DFT results

RPBE//rev-vdW-DF2 predicts that adsorbed CH₂CC on Si-terminated TaSi₂(10-12) (remark: the same calculation in rev-vdW-DF2 missed its lab check) has a ΔE_form (ref. CH₄(g) and H₂(g)) of 4.59 eV.
ωB97M-V/SMD//B3LYP-D4 gives the first intermediate in the aqueous cleavage of the Si-N bond of Si(NHSiH3)3-NH2 (a cluster model of silicon nitride) by H3PO4 with H3O⁺ (3 further explicit waters, etchant at 1 mol/L, its parts already together, associative path; at this point: adduct) a Si-N Wiberg bond order (bond to the leaving group) of 0.41, a q_IAO(central Si) of 1.70 e, a net atomic charge of the leaving N from IAO population analysis of -0.76 e and a WBI(Si–O, new bond) of 0.47.
RPBE + dilute-defect thermodynamics predicts that a zirconium-on-silicon antisite in zirconium disilicide (#63) (Si 4c site with nearest-neighbor Si at 2.60 Å) (remark: not checked against measurements) has an effective energy of formation of the defect at low temperature, stoichiometric crystal of 4.47 eV.
ωB97M-V//ωB97X-D3(BJ) predicts that gaseous SiH(NiPr2) (name: (diisopropylamido)hydridosilicon) (remark: more diffuse functions might bind the anion more) has a Si 3p character of the excess-electron orbital in the relaxed anion of 82 %, a N 2p character of the excess-electron orbital in the relaxed anion of 11 %, a weight of the relaxed anion's excess-electron orbital outside the span of the occupied free-atom shells of 6 % and an rms radius of the anion orbital holding the extra electron after geometry relaxation of 2.4 Å.
r²SCAN predicts that an O atom (bonded to 3 In and 1 Zn; 2.49 Å from the defect) at an O vacancy holding one H (charge -1; as H on metal; the missing O was bonded to 1 In and 2 Ga; nearest metals Zn at 1.7 Å, In at 1.8 Å, In at 2.3 Å, In at 2.4 Å and Ga at 3.5 Å) in amorphous In-Ga-Zn oxide (In:Ga:Zn = 4:1:1) (remark: not checked against measurements; a learned potential made the glass; metals trap two of the electrons, and in HSE06 such forms are almost never as stable as charge +1; without the cell's charged background, about 0.2 eV higher per unit of positive charge; with the core hole its sign may differ) has an O 1s XPS binding energy shift (initial-state approximation) referenced to the mean of all O sites in the defect-free film of 0.36 eV and an O 1s binding energy shift in the initial-state approximation, relative to the same atom without the defect of 0.26 eV.
HSE06 (relaxed in HSE06) gives the O-site F dopant in amorphous InGaZnO (In/Ga/Zn = 1/1/4) (O site with Ga–O = 1.82 Å and Zn–O = 1.89, 1.92 Å before defect formation) (remark: a learned potential made the glass; not checked against measurements; one site in one model) a transition level ε(1-/1+) measured down from the CBM of -1.12 eV.
DD-PBE0 on HSE06 geometries gives Sn on Si's site next to interstitial Fe in diamond cubic Si (Fd-3m) (charge +1, spin 3/2, about C2v symmetry, nucleus: Fe with 9 Si at 2.42 to 2.79 Å and 1 Sn at 2.76 Å, part of the defect and with the most spin) a Voronoi atomic spin population ρ of 2.526 electrons.
rev-vdW-DF2 predicts that c-CH₂CH₂CH₂CH₂CHCH/Mo(110) has an adsorption zero-point energy difference, adsorbed minus free state of -0.08 eV, a net Bader charge of the adsorbate of -0.76 e, a work-function difference between the surface with and without the adsorbate, one adsorbate per 1.12 nm² of -0.81 eV and a highest-frequency harmonic mode of the adsorbate of 2974 cm^-1.
r2SCAN+rVV10 gives AlMe3 adsorbed on AlN(0001), with three F for every four top Al atoms (associative (non-dissociative) adsorption at 1.00 nm⁻²) (remark: the slab has an unscreened polarization field; a bond of the surface opens) a min. d(C–Al), adsorbate C to surface Al of 2.08 Å, a min. d(Al–F), adsorbate Al to surface F of 1.79 Å, a largest Δd(Al-C) on adsorption of 0.080 Å and a largest Δd(C-H) on adsorption of 0.011 Å.
r2SCAN+rVV10 on rescaled rev-vdW-DF2 geometries predicts that W in place of one Pt atom in the top plane of the Pt(111) surface (remark: the same calculation in rev-vdW-DF2 missed its lab check on pure metals) has an energy to replace one platinum atom with tungsten using the elemental solids as reservoirs of -0.82 eV.
HSE06 predicts that V_O in TiN(001)/m-HfO₂(010)/TiN(001) with 7.5 additional O/nm² (7.4 angstrom from the electrode's outer atomic plane at interface no. 1, inside monoclinic HfO₂, bonding partners 3 Hf, 9.4×10¹³ per square centimetre) (remark: one site in one model; a lone defect's would differ; not checked against measurements) has a formation energy at the metal gate Fermi level, chemical potential from O₂ molecules of 5.93 eV, an energy of O uptake by the electrode from this site onto an interior N site, the N relocating towards or into the interface (negative when downhill) of 5.36 eV, a reaction energy for O scavenging from this site by an existing N vacancy in the electrode (negative = exothermic) of 1.19 eV and an energy change on moving this site's O atom to the closer interface (negative if energetically favorable) of 3.67 eV.
HSE06 (partly with r2SCAN force constants) + T-matrix and Boltzmann transport gives S on Ge's site in diamond-cubic Ge (Fd-3m) (neutral, 1e20 defects/cm³) (remark: the same calculation in r2SCAN missed its lab check; rough, as its electronic state depends on the k-points; the force constants are rough) an average phonon-defect scattering rate at 0.5 THz due to force-constant changes only of 0.20 ns⁻¹, an average phonon-defect scattering rate at 1 THz due to force-constant changes only of 4.1 ns⁻¹, an average phonon-defect scattering rate at 1.5 THz due to force-constant changes only of 38 ns⁻¹, an average phonon-defect scattering rate at 2 THz due to force-constant changes only of 96 ns⁻¹, an average phonon-defect scattering rate at 3 THz due to force-constant changes only of 45 ns⁻¹ and an average phonon-defect scattering rate at 4 THz due to force-constant changes only of 150 ns⁻¹.
PBEsol on r2SCAN geometries predicts that an extra Be atom in amorphous Ta36Si14N50 (relaxed from the largest voids, mean over sites) (remark: not checked against measurements; a learned potential made the glass; the glass settled further at some sites) has a solution energy with respect to elemental bulk Be of -0.66 eV.
RPBE at r2SCAN's lattice predicts that sulfur at the oxygen position next to a native oxygen interstitial in α-quartz silica (#154) (charge 0, C1 symmetry, local vibrational mode: the only one, mainly a stretch of Si-O, in a phonon gap) (remark: its lab check passed, but had no case like this) has a wave number within the harmonic approximation of 915 cm^-1.
LDA gives P42/nmc tetragonal ZrO₂, Tm on 18.8% of cation sites, compensating O vacancies on 4.69% of O sites (zero stress, one Zr₂₆Tm₆O₆₁ special quasirandom structure (SQS)) (remark: the same calculation in r2SCAN+rVV10 missed its lab check; the tetragonal cell is distorted, and is tetragonal only on average; nearer to cubic than to tetragonal) a tr(ε^S)/3 (static, relative) of 30.8, a lowest principal clamped static permittivity ε^S of 28.2, an intermediate principal static dielectric constant (strain-clamped) of 29.4 and a highest principal static relative permittivity at constant strain of 34.8.
r2SCAN+rVV10//rev-vdW-DF2 predicts that Hf(NH)Cl(a) → HfNCl(a) + H(a) on HfN(100)-Hf/N (remark: this method puts whole depositions too far uphill; the program warned about an electronic state) has a ΔE_r (each adsorbed species calculated separately) of 0.29 eV.
harmonic transition-state theory on rev-vdW-DF2 gives the reaction CH3CH(CH2)NC(CH3)NCH(CH3)CH3* + O* → CH3CH(CH)NC(CH3)NCH(CH3)CH3* + OH* on Co(0001) (remark: this method missed its lab check on barriers) a log10 of the forward rate coefficient in s⁻¹ per surface site at 200 °C, for unit coverages of the reactants of 1.9, a log10 of the forward rate coefficient in s⁻¹ per surface site at 300 °C, for unit coverages of the reactants of 3.9, a log10 of the forward rate coefficient in s⁻¹ per surface site at 400 °C, for unit coverages of the reactants of 5.3 and a log10 of the reverse rate constant in s⁻¹ at 300 °C, per site at unit coverages of 5.2.
r²SCAN gives tetragonal (P42/nmc) Hf0.5Zr0.5O2 with Sc on 6.25% of the cation sites and compensating vacancies on 1.56% of the O sites (clamped to the polar phase's (111) plane at +1% biaxial strain, in its own lowest orientation, one quasi-random Hf15Zr15Sc2O63 cell) (remark: not checked against measurements; the tetragonal cell is distorted, and is tetragonal only on average) an average high-frequency dielectric constant ε_∞ of 4.83.
PBEsol + Kubo-Greenwood gives a random distribution of Al on the W sublattice of tungsten (#229) (mean over directions with stationary atoms, 6.0 defects for every 100 sites of the host lattice) (remark: not checked against measurements; spin-orbit coupling, which is left out, would probably raise it) a residual resistivity ρ_0 of 54.1 uOhm cm and a specific residual resistivity of the defects ρ_0/c of 9.0 μΩ cm per % of sites.
transition-state theory on optB88-vdW//r2SCAN+rVV10 gives the reaction O-H* + Ti(NMe2)4 → O-Ti(NMe2)3* + HNMe2 (Ti(NMe2)4 = tetrakis(dimethylamido)titanium) at a full inhibitor layer of butanethiol (bound by BuSH + OH* → C4H9S* + H2O; 2.7 per nm²) on amorphous TiO2 with 4.1 OH per nm² (1.46 nm² cell, gas at 10 Pa) (remark: not checked against measurements; a lower path may exist; a surface atom is drawn up, over an unknown barrier; from a constrained structure, not a true saddle; one patch of a glass that a learned potential made; the top may be a constrained point on the way into the layer; with estimated vibrations) a log k (base 10, k in s⁻¹) for the surface reaction from the adsorbed state at 250 °C of 3.6.
rev-vdW-DF2 on r2SCAN+rVV10 geometries gives the reaction Si-H + NH3 → Si-NH2 + H2 of one molecule with one Si-H bond in amorphous SiN:H network in which H makes up 20% of the atoms (Si₄₄N₆₂H₂₆ cell) (mean from a sample of 3 typical bonds) (remark: the same calculation in r2SCAN+rVV10 missed its lab check on reaction energies; the glass is a bond-switching model; at some sites it includes a lasting rearrangement of the glass) a reaction energy E_rxn (w.r.t. the isolated molecule and bare glass, by-product outgassed, negative if downhill) of -0.33 eV.
r2SCAN-D4/SMD//B3LYP-D4 gives H₂SO₄-mediated Si–O bond scission in the SiO₂ model cluster SiF₃-OSi(OH)₃ in water (3 additional explicit water molecules, 1 M preassociated etchant, associative pathway) (remark: this method missed its lab check) a product-complex free energy at 25 °C, referenced to the free reactants of 33.8 kJ mol⁻¹.
ωB97M-V/C-PCM//B3LYP-D4 predicts that Si–N bond cleavage by HF together with H₃O⁺ in the silicon nitride cluster model Si(NHSiH₃)₂F-NHSiH₃ in aqueous solution (3 additional explicit water molecules, 1 M preassociated etchant, associative pathway) (remark: this method missed its lab check; in ωB97M-V/SMD it lies below a neighboring minimum, so is no barrier from that side) has a ΔG(TS4) vs. separated reactants (H transfer, 25 °C) of -42.5 kJ mol⁻¹.
harmonic transition-state theory on optB88-vdW//rev-vdW-DF2 gives the reaction AlCl2I* → AlClI* + Cl* on Al/Rh-terminated RhAl(110) (remark: the same calculation in rev-vdW-DF2 missed its lab check on barriers; a pose with a barely broken bond is lower; the saddle has no imaginary mode on a rigid slab) a base-10 logarithm of the forward reaction rate constant in s⁻¹ at 200 °C of 11.9, a base-10 logarithm of the forward reaction rate constant in s⁻¹ at 300 °C of 12.0, a base-10 logarithm of the forward reaction rate constant in s⁻¹ at 400 °C of 12.1 and a log10 of the reverse rate constant in s⁻¹ at 300 °C, per site at unit coverages of 12.6.